compound & space group & method & VB1–VB2 splitting [eV] \\
\hline
triclinic C$_{10}$H$_{4}$Br$_{4}$N$_{2}$ & No. 2 & r²SCAN+rVV10 & 0.05 \\